DFT results

Crystal  Space group  System  Method  Result
FePdPtNi  Pmmm, no. 47  on the lattice of FeCoPtNi  DFT-PBEsol  mean nearest-neighbour distance 2.548 Å; ⟨d<sub>NN</sub>⟩ (Pd site, 12-fold coordination) 2.570 Å
GaAl<sub>2</sub>  P-3m1, no. 164  -  DFT-PBEsol  DOS near E<sub>F</sub> (about ±0.2 eV) 0.371 states/eV per atom; average Fermi velocity 13.70 10⁵ m/s